Calculated properties

single gas-phase pair of neutral Br and Ir atoms, lowest electronic state found, spin-unrestricted by scalar-relativistic r2SCAN => number of unpaired electrons (nα − nβ) at r = 1.4 Å 2, number of unpaired electrons (nα − nβ) at r = 1.5 Å 2, number of unpaired electrons (nα − nβ) at r = 1.6 Å 2, number of unpaired electrons (nα − nβ) at r = 1.8 Å 2, number of unpaired electrons (nα − nβ) at r = 2 Å 2, number of unpaired electrons (nα − nβ) at r = 2.2 Å 2
single gas-phase pair of neutral F and Ir atoms, lowest electronic state found, spin-unrestricted by scalar-relativistic r2SCAN => number of unpaired electrons (nα − nβ) at r = 1.1 Å 2, number of unpaired electrons (nα − nβ) at r = 1.2 Å 2, number of unpaired electrons (nα − nβ) at r = 1.3 Å 2, number of unpaired electrons (nα − nβ) at r = 1.4 Å 2, number of unpaired electrons (nα − nβ) at r = 1.5 Å 2, number of unpaired electrons (nα − nβ) at r = 1.6 Å 2
single gas-phase pair of neutral Rh and Pt atoms, lowest electronic state found, spin-unrestricted by scalar-relativistic r2SCAN => number of unpaired electrons (nα − nβ) at r = 1 Å 3, number of unpaired electrons (nα − nβ) at r = 1.1 Å 3, number of unpaired electrons (nα − nβ) at r = 1.2 Å 3, number of unpaired electrons (nα − nβ) at r = 1.3 Å 3, number of unpaired electrons (nα − nβ) at r = 1.4 Å 3, number of unpaired electrons (nα − nβ) at r = 1.5 Å 3
an isolated pair of neutral Ru and Pb atoms, lowest electronic state found, spin-unrestricted by scalar-relativistic r2SCAN => number of unpaired electrons (nα − nβ) at r = 1.8 Å 2, number of unpaired electrons (nα − nβ) at r = 2 Å 2, number of unpaired electrons (nα − nβ) at r = 2.2 Å 2